Computed values

We ran r2SCAN+D3(BJ) on orthorhombic C4H6N2Te2Ge [Pmmn, #59] (at 3 GPa) and found that its longest distance from Ge to its first shell of neighbours is 1.917 Å and its change in volume is -19.62 %.
When trigonal Ge6SSe3Te2 [P3m1, #156] (+1% biaxial strain in the (0001) plane) is calculated with HSE06 (remark: doubtful: the result may have an error that comes from the set-up or the analysis), the longest distance from Ge to its first shell of neighbours is 3.118 Å.
When monoclinic PbGe3Si14C2 [Pm, #6] (+2% biaxial strain in the (100) plane) is calculated with r2SCAN, the longest distance from Ge to its first shell of neighbours is 2.498 Å and the strain normal to the (100) plane is -0.926 %.
We ran r2SCAN+D3(BJ) on Ge2S2SeTe [Pm] (+1% biaxial strain in the (100) plane) and found that its longest distance from Ge to its first shell of neighbours is 2.886 Å and its strain normal to the (100) plane is -0.626 %.
We ran r2SCAN on monoclinic Sr2Ge3Se8 [C2/m, #12] (at 2 GPa) and found that its longest distance from Ge to its first shell of neighbours is 2.653 Å and its change in volume is -3.976 %.
We ran r2SCAN on monoclinic Y2WMoGe2C [Cm, #8] (+3% uniaxial strain along [001]) and found that its longest distance from Ge to its first shell of neighbours is 2.711 Å and its mean transverse strain is -0.834 %.
When orthorhombic GeSi7C2 [Imm2, #44] is calculated with r2SCAN, the longest distance from Ge to its first shell of neighbours is 2.322 Å.
When HT-TiPtGe [Pnma] is calculated with r2SCAN, the longest distance from Ge to its first shell of neighbours is 2.830 Å.
When monoclinic Mn2SiGe [P21, #4] (+0.8% biaxial strain in the (001) plane) is calculated with PBEsol, the longest distance from Ge to its first shell of neighbours is 2.861 Å and the strain normal to the (001) plane is -0.477 %.